Ag3 In1 (space group P-3m1), biaxially strained by -2.4% in the (0001) plane
functional: GGA-PBEsol
remark: doubtful
near-Fermi-level density of states (DOS, window half-width ≈ 0.2 eV): 0.244 states/eV per atom
average Fermi velocity: 12.40 10⁵ m/s

dyscrasite (Ag3Sb) (space group Pmm2), uniaxial [001] strain of -2%
functional: r2SCAN+rVV10
near-Fermi-level density of states (DOS, window half-width ≈ 0.2 eV): 0.276 states/eV per atom
average Fermi velocity: 9.566 10⁵ m/s
strain energy: 1.112 meV per atom
stress along the uniaxial loading direction (positive for tension): -0.823 GPa